DFT results

With r2SCAN+U and HSE06, we obtain for HfTiF6 [R-3m] a ν of the strongest IR band of 503 cm⁻¹, a maximum IR mode intensity of 1450 km/mol, a total integrated IR intensity of 2612 km/mol and a highest polar LO phonon frequency of 621 cm⁻¹.
Calculations on Sr5As3F [I4/mcm] with r2SCAN+rVV10 and r2SCAN yield a ν of the strongest IR band of 139 cm⁻¹, a maximum IR mode intensity of 669 km/mol, a total integrated IR intensity of 2802 km/mol and a highest polar LO phonon frequency of 327 cm⁻¹.
Calculations on Rb4K2Fe2O5 [C2/m] with r2SCAN+U and HSE06 yield a ν of the strongest IR band of 585 cm⁻¹, a maximum IR mode intensity of 1192 km/mol, a total integrated IR intensity of 4172 km/mol and a highest polar LO phonon frequency of 706 cm⁻¹.
Calculations on CuHgSI [Pna2_1] with r2SCAN+rVV10 and r2SCAN yield a ν of the strongest IR band of 330 cm⁻¹, a maximum IR mode intensity of 140 km/mol, a total integrated IR intensity of 356 km/mol and a highest polar LO phonon frequency of 352 cm⁻¹.
Calculations on Be4Te3Se [P-4m2] with r2SCAN yield a ν of the strongest IR band of 470 cm⁻¹, a maximum IR mode intensity of 1679 km/mol, a total integrated IR intensity of 3218 km/mol and a highest polar LO phonon frequency of 531 cm⁻¹.
With r2SCAN and PBEsol+U, we obtain for AuCrSnS3 [Cmcm] a ν of the strongest IR band of 256 cm⁻¹, a maximum IR mode intensity of 621 km/mol, a total integrated IR intensity of 2500 km/mol and a highest polar LO phonon frequency of 367 cm⁻¹.
Calculations on α-CoI2 with r2SCAN+U+rVV10 and PBEsol+U yield a ν of the strongest IR band of 143 cm⁻¹, a maximum IR mode intensity of 238 km/mol, a total integrated IR intensity of 273 km/mol and a highest polar LO phonon frequency of 176 cm⁻¹.
With r2SCAN+U and HSE06, we obtain for CoBPO4(OH)2 [P3_121] a ν of the strongest IR band of 3540 cm⁻¹, a maximum IR mode intensity of 984 km/mol, a total integrated IR intensity of 8984 km/mol and a highest polar LO phonon frequency of 3719 cm⁻¹.
Calculations on Ca3SiO4Br2 [P-1] with r2SCAN yield a ν of the strongest IR band of 936 cm⁻¹, a maximum IR mode intensity of 763 km/mol, a total integrated IR intensity of 5155 km/mol and a highest polar LO phonon frequency of 977 cm⁻¹.
Calculations on RbAuSe [Cmcm] with r2SCAN+rVV10 and r2SCAN yield a ν of the strongest IR band of 222 cm⁻¹, a maximum IR mode intensity of 47.7 km/mol, a total integrated IR intensity of 151 km/mol and a highest polar LO phonon frequency of 243 cm⁻¹.
Calculations on Gd3BiO7 [P-1] with r2SCAN and HSE06 yield a ν of the strongest IR band of 285 cm⁻¹, a maximum IR mode intensity of 1468 km/mol, a total integrated IR intensity of 8846 km/mol and a highest polar LO phonon frequency of 648 cm⁻¹.
With r2SCAN and HSE06, we obtain for Ca7CuPt2O12 [C2] a ν of the strongest IR band of 521 cm⁻¹, a maximum IR mode intensity of 1884 km/mol, a total integrated IR intensity of 13743 km/mol and a highest polar LO phonon frequency of 672 cm⁻¹.
With r2SCAN, we obtain for BaHfGeO5 [C2/c] a ν of the strongest IR band of 542 cm⁻¹, a maximum IR mode intensity of 1488 km/mol, a total integrated IR intensity of 7217 km/mol and a highest polar LO phonon frequency of 790 cm⁻¹.
With r2SCAN, we obtain for LaGaOSe2 [Pca2_1] a ν of the strongest IR band of 261 cm⁻¹, a maximum IR mode intensity of 729 km/mol, a total integrated IR intensity of 2999 km/mol and a highest polar LO phonon frequency of 502 cm⁻¹.
Calculations on Ba3FeSbO7 [I4mm] with r2SCAN+U and HSE06 yield a ν of the strongest IR band of 262 cm⁻¹, a maximum IR mode intensity of 3863 km/mol, a total integrated IR intensity of 9969 km/mol and a highest polar LO phonon frequency of 716 cm⁻¹.
With r2SCAN+rVV10 and r2SCAN, we obtain for TlNb2PS10 [Pc] a ν of the strongest IR band of 616 cm⁻¹, a maximum IR mode intensity of 423 km/mol, a total integrated IR intensity of 2072 km/mol and a highest polar LO phonon frequency of 627 cm⁻¹.